[DFT (r2SCAN)] Rh1 Zr2 (Pnma, orthorhombic): theoretical VBM–CBM gap = 0.00 eV [experimental value: Rh1 Zr2 (I4/mcm): band gap 0 eV (a metal, no gap)]
[DFT (r2SCAN)] B1 Ca1 O5 Ru1 (C2/c, monoclinic): theoretical VBM–CBM gap = 0.79 eV
[GW (G0W0@r2SCAN)] monoclinic Mg2B2O5: theoretical VBM–CBM gap = 8.94 eV
[hybrid DFT (HSE06)] RbNaSb2O4 (C2): theoretical VBM–CBM gap = 3.28 eV
[hybrid DFT (HSE06)] Bi3OsO7 (P21): theoretical VBM–CBM gap = 1.57 eV
[hybrid DFT (HSE06)] Cl6 In1 K1 Na2 (R3, rhombohedral): theoretical VBM–CBM gap = 5.25 eV
[hybrid DFT (HSE06)] KScSiSe4 (P21/m): theoretical VBM–CBM gap = 2.29 eV
[DFT (r2SCAN)] Ce1 Cl1 F4 Li1 (C2/m, monoclinic): theoretical VBM–CBM gap = 1.29 eV